Relaxed structures from a DFT study of V at the Σ11 (113)[1-10] symmetric tilt grain boundary in fcc Cu

They can include metastable forms and reference structures, such as a clean host or a free molecule. Learned potentials proposed many of the starting structures, and made any amorphous part.

A slab (Cu175V, net moment 2.3 μB), relaxed in r2SCAN with the first 24 atoms held:
176
Lattice="5.0567 -8.3857 0 5.0567 8.3857 0 0 0 35.59" pbc="T T F"
Cu 3.157 -3.975 16.061
Cu 5.686 -3.975 16.061
Cu 1.893 0.218 16.061
Cu 4.422 0.218 16.061
Cu 6.95 0.218 16.061
Cu 9.479 0.218 16.061
Cu 3.157 4.411 16.061
Cu 5.686 4.411 16.061
Cu 5.686 -6.247 17.254
Cu 1.893 -2.054 17.254
Cu 4.422 -2.054 17.254
Cu 6.95 -2.054 17.254
Cu 3.158 2.139 17.254
Cu 5.686 2.139 17.254
Cu 8.214 2.139 17.254
Cu 4.422 6.332 17.254
Cu 3.157 -3.977 18.452
Cu 5.686 -3.977 18.452
Cu 1.893 0.216 18.452
Cu 4.422 0.216 18.452
Cu 6.95 0.216 18.452
Cu 9.479 0.216 18.452
Cu 3.157 4.409 18.452
Cu 5.686 4.409 18.452
Cu 4.448 -4.37 6.507
Cu 6.976 -4.37 6.507
Cu 0.655 -0.177 6.508
Cu 3.184 -0.177 6.508
Cu 5.712 -0.177 6.508
Cu 8.241 -0.177 6.508
Cu 4.447 4.015 6.507
Cu 6.976 4.016 6.508
Cu 4.448 -6.657 7.433
Cu 3.184 -2.464 7.432
Cu 5.712 -2.464 7.432
Cu 8.24 -2.464 7.432
Cu 1.92 1.729 7.43
Cu 4.448 1.728 7.433
Cu 6.976 1.728 7.433
Cu 5.712 5.921 7.432
Cu 3.182 -4.776 8.56
Cu 5.71 -4.776 8.56
Cu 1.918 -0.584 8.56
Cu 4.446 -0.584 8.56
Cu 6.974 -0.583 8.56
Cu 9.503 -0.583 8.56
Cu 3.182 3.609 8.56
Cu 5.71 3.61 8.56
Cu 5.708 -7.044 9.624
Cu 1.915 -2.851 9.625
Cu 4.443 -2.851 9.624
Cu 6.971 -2.851 9.624
Cu 3.178 1.341 9.624
Cu 5.707 1.341 9.625
Cu 8.236 1.342 9.625
Cu 4.443 5.534 9.624
Cu 4.439 -5.135 10.71
Cu 6.968 -5.134 10.709
Cu 0.647 -0.942 10.71
Cu 3.175 -0.942 10.71
Cu 5.704 -0.942 10.71
Cu 8.232 -0.942 10.71
Cu 4.439 3.251 10.71
Cu 6.968 3.251 10.71
Cu 3.17 -3.225 11.782
Cu 5.699 -3.225 11.782
Cu 1.906 0.968 11.783
Cu 4.434 0.968 11.782
Cu 6.963 0.968 11.783
Cu 9.492 0.968 11.782
Cu 3.17 5.161 11.782
Cu 5.698 5.161 11.782
Cu 5.695 -5.515 12.87
Cu 1.902 -1.322 12.87
Cu 4.431 -1.322 12.871
Cu 6.959 -1.322 12.871
Cu 3.166 2.871 12.871
Cu 5.695 2.871 12.871
Cu 8.223 2.871 12.871
Cu 4.43 7.064 12.871
Cu 4.427 -3.604 13.928
Cu 6.955 -3.605 13.928
Cu 0.634 0.588 13.928
Cu 3.163 0.588 13.929
Cu 5.69 0.588 13.928
Cu 8.22 0.588 13.928
Cu 4.427 4.782 13.928
Cu 6.955 4.781 13.928
Cu 4.425 -5.892 15.046
Cu 3.161 -1.7 15.046
Cu 5.69 -1.7 15.046
Cu 8.217 -1.7 15.046
Cu 1.897 2.492 15.046
Cu 4.425 2.494 15.046
Cu 6.953 2.493 15.046
Cu 5.689 6.686 15.045
Cu 4.426 -5.894 19.461
Cu 3.16 -1.702 19.46
Cu 5.689 -1.702 19.463
Cu 8.217 -1.702 19.462
Cu 1.896 2.491 19.462
Cu 4.424 2.492 19.462
Cu 6.953 2.493 19.462
Cu 5.69 6.684 19.46
Cu 4.429 -3.604 20.588
Cu 6.957 -3.608 20.59
Cu 0.636 0.587 20.587
Cu 3.165 0.587 20.587
Cu 5.697 0.587 20.582
Cu 8.219 0.587 20.581
Cu 4.429 4.782 20.588
Cu 6.957 4.78 20.589
Cu 5.696 -5.516 21.639
Cu 1.903 -1.324 21.633
Cu 4.432 -1.325 21.635
Cu 6.961 -1.325 21.637
Cu 3.168 2.87 21.638
Cu 5.696 2.869 21.634
Cu 8.225 2.869 21.634
Cu 4.432 7.06 21.636
Cu 3.17 -3.225 22.736
Cu 5.701 -3.226 22.739
Cu 1.907 0.972 22.728
Cu 4.442 0.963 22.724
Cu 6.963 0.962 22.733
Cu 9.484 0.963 22.725
Cu 3.169 5.159 22.74
Cu 5.699 5.161 22.737
Cu 4.434 -5.132 23.796
Cu 6.967 -5.136 23.81
Cu 0.651 -0.939 23.796
Cu 3.17 -0.94 23.796
Cu 5.699 -0.941 23.804
Cu 8.234 -0.941 23.804
Cu 6.966 3.245 23.793
Cu 4.442 3.253 23.797
Cu 5.696 -7.045 24.875
Cu 1.913 -2.865 24.89
Cu 4.434 -2.837 24.889
Cu 6.97 -2.843 24.895
Cu 3.189 1.338 24.875
Cu 5.708 1.341 24.888
Cu 8.232 1.342 24.888
Cu 4.45 5.55 24.89
Cu 3.177 -4.768 25.964
Cu 5.696 -4.744 25.96
Cu 1.918 -0.591 25.966
Cu 4.436 -0.568 25.978
Cu 6.974 -0.571 25.966
Cu 9.511 -0.567 25.979
Cu 3.193 3.64 25.961
Cu 5.713 3.616 25.964
Cu 3.186 -2.508 27.049
Cu 5.714 -2.493 27.048
Cu 8.238 -2.493 27.048
Cu 6.978 1.686 27.035
Cu 5.709 5.877 27.049
Cu 4.432 -6.698 27.054
V 1.919 1.712 27.092
Cu 4.467 1.688 27.054
Cu 4.453 -4.403 28.157
Cu 6.978 -4.354 28.212
Cu 0.65 -0.219 28.202
Cu 3.192 -0.219 28.201
Cu 5.715 -0.198 28.169
Cu 8.243 -0.198 28.17
Cu 4.449 3.981 28.156
Cu 6.98 3.992 28.165
Cu 1.921 -2.125 29.107
Cu 4.462 -2.133 29.113
Cu 6.978 -2.065 29.116
Cu 5.734 2.085 29.098
Cu 8.227 2.084 29.099
Cu 4.436 6.251 29.113
Cu 5.711 -6.291 29.17
Cu 3.191 2.094 29.169

A slab (Cu175V, net moment 3.1 μB), relaxed in r2SCAN with the first 24 atoms held:
176
Lattice="5.0567 -8.3857 0 5.0567 8.3857 0 0 0 35.59" pbc="T T F"
Cu 3.157 -3.975 16.061
Cu 5.686 -3.975 16.061
Cu 1.893 0.218 16.061
Cu 4.422 0.218 16.061
Cu 6.95 0.218 16.061
Cu 9.479 0.218 16.061
Cu 3.157 4.411 16.061
Cu 5.686 4.411 16.061
Cu 5.686 -6.247 17.254
Cu 1.893 -2.054 17.254
Cu 4.422 -2.054 17.254
Cu 6.95 -2.054 17.254
Cu 3.158 2.139 17.254
Cu 5.686 2.139 17.254
Cu 8.214 2.139 17.254
Cu 4.422 6.332 17.254
Cu 3.157 -3.977 18.452
Cu 5.686 -3.977 18.452
Cu 1.893 0.216 18.452
Cu 4.422 0.216 18.452
Cu 6.95 0.216 18.452
Cu 9.479 0.216 18.452
Cu 3.157 4.409 18.452
Cu 5.686 4.409 18.452
Cu 4.448 -4.371 6.507
Cu 6.976 -4.371 6.507
Cu 0.655 -0.178 6.507
Cu 3.184 -0.178 6.507
Cu 5.712 -0.178 6.507
Cu 8.241 -0.178 6.507
Cu 4.448 4.015 6.507
Cu 6.976 4.015 6.507
Cu 4.448 -6.658 7.431
Cu 3.184 -2.465 7.431
Cu 5.712 -2.465 7.432
Cu 8.241 -2.465 7.431
Cu 1.92 1.728 7.432
Cu 4.448 1.728 7.431
Cu 6.976 1.728 7.432
Cu 5.713 5.921 7.431
Cu 3.182 -4.777 8.56
Cu 5.71 -4.777 8.56
Cu 1.918 -0.584 8.56
Cu 4.446 -0.584 8.56
Cu 6.974 -0.584 8.56
Cu 9.503 -0.584 8.56
Cu 3.182 3.609 8.56
Cu 5.71 3.609 8.56
Cu 5.707 -7.045 9.624
Cu 1.915 -2.852 9.624
Cu 4.443 -2.852 9.624
Cu 6.972 -2.852 9.624
Cu 3.179 1.341 9.624
Cu 5.707 1.341 9.624
Cu 8.236 1.341 9.624
Cu 4.443 5.534 9.624
Cu 4.439 -5.135 10.71
Cu 6.968 -5.135 10.709
Cu 0.647 -0.942 10.709
Cu 3.175 -0.942 10.709
Cu 5.704 -0.942 10.71
Cu 8.232 -0.942 10.71
Cu 4.439 3.251 10.71
Cu 6.968 3.251 10.71
Cu 3.17 -3.225 11.782
Cu 5.698 -3.225 11.782
Cu 1.906 0.968 11.782
Cu 4.434 0.968 11.782
Cu 6.963 0.968 11.782
Cu 9.491 0.968 11.782
Cu 3.17 5.161 11.782
Cu 5.699 5.161 11.782
Cu 5.695 -5.515 12.87
Cu 1.902 -1.323 12.87
Cu 4.431 -1.322 12.87
Cu 6.959 -1.322 12.871
Cu 3.166 2.871 12.871
Cu 5.695 2.87 12.871
Cu 8.223 2.87 12.871
Cu 4.431 7.063 12.87
Cu 4.427 -3.605 13.928
Cu 6.955 -3.605 13.928
Cu 0.634 0.588 13.928
Cu 3.163 0.588 13.928
Cu 5.691 0.588 13.928
Cu 8.219 0.588 13.928
Cu 4.427 4.781 13.928
Cu 6.955 4.781 13.928
Cu 4.425 -5.893 15.046
Cu 3.161 -1.7 15.046
Cu 5.689 -1.7 15.046
Cu 8.218 -1.7 15.046
Cu 1.897 2.493 15.046
Cu 4.425 2.493 15.046
Cu 6.953 2.493 15.046
Cu 5.689 6.686 15.045
Cu 4.425 -5.894 19.462
Cu 3.16 -1.701 19.46
Cu 5.689 -1.702 19.46
Cu 8.217 -1.701 19.46
Cu 1.896 2.492 19.461
Cu 4.424 2.491 19.463
Cu 6.953 2.491 19.459
Cu 5.689 6.684 19.461
Cu 4.43 -3.605 20.586
Cu 6.957 -3.605 20.587
Cu 0.637 0.588 20.588
Cu 3.164 0.588 20.587
Cu 5.693 0.588 20.587
Cu 8.221 0.588 20.587
Cu 4.428 4.78 20.587
Cu 6.957 4.781 20.588
Cu 5.696 -5.516 21.636
Cu 1.903 -1.324 21.635
Cu 4.432 -1.323 21.632
Cu 6.96 -1.325 21.633
Cu 3.166 2.87 21.637
Cu 5.696 2.868 21.633
Cu 8.224 2.868 21.632
Cu 4.431 7.062 21.632
Cu 3.173 -3.228 22.732
Cu 5.699 -3.225 22.735
Cu 1.906 0.97 22.735
Cu 4.435 0.967 22.736
Cu 6.963 0.965 22.734
Cu 9.492 0.967 22.734
Cu 3.17 5.161 22.736
Cu 5.696 5.158 22.732
Cu 4.441 -5.134 23.798
Cu 6.967 -5.126 23.805
Cu 0.645 -0.941 23.793
Cu 3.175 -0.941 23.792
Cu 5.704 -0.944 23.797
Cu 8.231 -0.943 23.797
Cu 6.967 3.249 23.794
Cu 4.436 3.25 23.799
Cu 5.713 -7.035 24.888
Cu 1.914 -2.855 24.878
Cu 4.443 -2.851 24.886
Cu 6.971 -2.85 24.896
Cu 5.706 1.343 24.886
Cu 8.237 1.344 24.886
Cu 3.172 1.35 24.888
Cu 4.442 5.534 24.887
Cu 1.917 -0.58 25.949
Cu 4.437 -0.562 25.949
Cu 9.512 -0.561 25.95
Cu 3.181 -4.766 25.956
Cu 5.715 -4.758 25.989
Cu 6.974 -0.564 25.961
Cu 3.176 3.627 25.989
Cu 5.711 3.619 25.956
Cu 4.457 -6.686 27.037
Cu 3.181 -2.507 27.031
Cu 5.706 -2.472 27.033
Cu 8.245 -2.472 27.034
Cu 4.437 1.698 27.037
Cu 6.976 1.703 27.033
Cu 5.713 5.879 27.031
Cu 1.919 1.684 27.055
Cu 0.663 -0.231 28.143
Cu 3.178 -0.23 28.142
Cu 5.689 -0.162 28.142
Cu 8.267 -0.162 28.143
Cu 4.415 -4.41 28.165
Cu 4.486 3.976 28.165
Cu 6.979 3.996 28.153
V 6.979 -4.34 28.355
Cu 5.681 -6.377 29.136
Cu 1.921 -2.121 29.094
Cu 4.479 -2.127 29.091
Cu 6.977 -1.948 29.132
Cu 3.218 2.009 29.136
Cu 5.728 2.091 29.102
Cu 8.228 2.091 29.103
Cu 4.419 6.258 29.091

A slab (Cu175V, net moment 3.3 μB), relaxed in r2SCAN with the first 24 atoms held:
176
Lattice="5.0567 -8.3857 0 5.0567 8.3857 0 0 0 35.59" pbc="T T F"
Cu 3.157 -3.975 16.061
Cu 5.686 -3.975 16.061
Cu 1.893 0.218 16.061
Cu 4.422 0.218 16.061
Cu 6.95 0.218 16.061
Cu 9.479 0.218 16.061
Cu 3.157 4.411 16.061
Cu 5.686 4.411 16.061
Cu 5.686 -6.247 17.254
Cu 1.893 -2.054 17.254
Cu 4.422 -2.054 17.254
Cu 6.95 -2.054 17.254
Cu 3.158 2.139 17.254
Cu 5.686 2.139 17.254
Cu 8.214 2.139 17.254
Cu 4.422 6.332 17.254
Cu 3.157 -3.977 18.452
Cu 5.686 -3.977 18.452
Cu 1.893 0.216 18.452
Cu 4.422 0.216 18.452
Cu 6.95 0.216 18.452
Cu 9.479 0.216 18.452
Cu 3.157 4.409 18.452
Cu 5.686 4.409 18.452
Cu 4.448 -4.37 6.507
Cu 6.976 -4.37 6.507
Cu 0.655 -0.178 6.507
Cu 3.184 -0.178 6.507
Cu 5.712 -0.178 6.507
Cu 8.241 -0.178 6.507
Cu 4.448 4.015 6.507
Cu 6.976 4.015 6.507
Cu 4.448 -6.658 7.432
Cu 3.184 -2.465 7.431
Cu 5.712 -2.465 7.431
Cu 8.241 -2.465 7.431
Cu 1.92 1.728 7.432
Cu 4.448 1.728 7.431
Cu 6.976 1.728 7.431
Cu 5.712 5.921 7.431
Cu 3.182 -4.777 8.559
Cu 5.71 -4.777 8.56
Cu 1.918 -0.584 8.56
Cu 4.446 -0.584 8.56
Cu 6.974 -0.584 8.56
Cu 9.503 -0.584 8.56
Cu 3.182 3.609 8.56
Cu 5.71 3.609 8.559
Cu 5.707 -7.044 9.624
Cu 1.915 -2.852 9.624
Cu 4.443 -2.852 9.624
Cu 6.972 -2.852 9.624
Cu 3.179 1.341 9.624
Cu 5.707 1.341 9.624
Cu 8.236 1.341 9.624
Cu 4.443 5.534 9.624
Cu 4.439 -5.135 10.71
Cu 6.968 -5.135 10.71
Cu 0.647 -0.942 10.71
Cu 3.175 -0.942 10.71
Cu 5.704 -0.942 10.709
Cu 8.232 -0.942 10.71
Cu 4.439 3.251 10.709
Cu 6.968 3.251 10.709
Cu 3.17 -3.225 11.782
Cu 5.699 -3.225 11.782
Cu 1.906 0.968 11.782
Cu 4.434 0.968 11.782
Cu 6.963 0.968 11.782
Cu 9.491 0.968 11.782
Cu 3.17 5.161 11.782
Cu 5.699 5.161 11.782
Cu 5.695 -5.515 12.87
Cu 1.902 -1.322 12.871
Cu 4.431 -1.322 12.87
Cu 6.959 -1.322 12.87
Cu 3.166 2.87 12.871
Cu 5.695 2.871 12.87
Cu 8.223 2.87 12.871
Cu 4.43 7.063 12.871
Cu 4.427 -3.605 13.928
Cu 6.955 -3.605 13.928
Cu 0.634 0.588 13.928
Cu 3.163 0.588 13.928
Cu 5.691 0.588 13.928
Cu 8.219 0.588 13.928
Cu 4.427 4.781 13.928
Cu 6.955 4.781 13.928
Cu 4.425 -5.893 15.046
Cu 3.161 -1.7 15.046
Cu 5.689 -1.7 15.046
Cu 8.218 -1.7 15.046
Cu 1.897 2.493 15.046
Cu 4.425 2.493 15.046
Cu 6.953 2.493 15.046
Cu 5.689 6.686 15.046
Cu 4.425 -5.895 19.461
Cu 3.161 -1.701 19.461
Cu 5.689 -1.702 19.46
Cu 8.217 -1.702 19.461
Cu 1.897 2.491 19.461
Cu 4.424 2.491 19.462
Cu 6.954 2.491 19.462
Cu 5.689 6.684 19.461
Cu 4.429 -3.605 20.587
Cu 6.957 -3.605 20.587
Cu 0.636 0.588 20.589
Cu 3.164 0.588 20.587
Cu 5.693 0.587 20.585
Cu 8.222 0.587 20.587
Cu 4.428 4.78 20.587
Cu 6.958 4.78 20.587
Cu 5.696 -5.517 21.636
Cu 1.904 -1.324 21.634
Cu 4.433 -1.325 21.634
Cu 6.959 -1.325 21.634
Cu 3.165 2.869 21.637
Cu 5.696 2.869 21.633
Cu 8.227 2.869 21.636
Cu 4.431 7.061 21.634
Cu 3.173 -3.226 22.734
Cu 5.699 -3.227 22.735
Cu 1.906 0.967 22.737
Cu 4.435 0.967 22.73
Cu 6.963 0.967 22.729
Cu 9.491 0.967 22.737
Cu 3.169 5.159 22.734
Cu 5.699 5.159 22.732
Cu 4.441 -5.133 23.805
Cu 6.964 -5.132 23.806
Cu 0.646 -0.942 23.796
Cu 3.18 -0.941 23.797
Cu 5.703 -0.943 23.8
Cu 8.226 -0.941 23.797
Cu 4.438 3.252 23.795
Cu 6.968 3.251 23.795
Cu 5.707 -7.037 24.89
Cu 1.919 -2.85 24.882
Cu 4.447 -2.851 24.892
Cu 6.969 -2.85 24.892
Cu 3.18 1.345 24.885
Cu 5.707 1.336 24.877
Cu 8.233 1.345 24.886
Cu 4.44 5.535 24.882
Cu 1.925 -0.565 25.948
Cu 9.497 -0.564 25.948
Cu 3.183 -4.761 25.965
Cu 5.711 -4.764 25.986
Cu 4.447 -0.569 25.973
Cu 6.976 -0.569 25.972
Cu 3.182 3.624 25.965
Cu 5.711 3.618 25.952
Cu 3.182 -2.479 27.031
Cu 5.713 -2.493 27.042
Cu 8.245 -2.479 27.032
Cu 4.452 1.701 27.022
Cu 6.972 1.701 27.023
Cu 5.714 5.881 27.012
Cu 4.451 -6.683 27.053
Cu 1.915 1.703 27.053
Cu 0.658 -0.232 28.098
Cu 4.457 4.029 28.148
Cu 6.97 4.028 28.148
Cu 4.445 -4.379 28.171
Cu 6.981 -4.379 28.171
Cu 3.173 -0.158 28.189
Cu 5.715 -0.177 28.165
Cu 8.257 -0.158 28.189
Cu 1.92 -2.086 29.086
Cu 4.447 -2.083 29.086
Cu 6.984 -2.083 29.086
Cu 3.252 2.137 29.095
Cu 5.712 2.115 29.084
Cu 8.172 2.136 29.096
Cu 4.454 6.3 29.087
V 5.711 -6.377 29.31
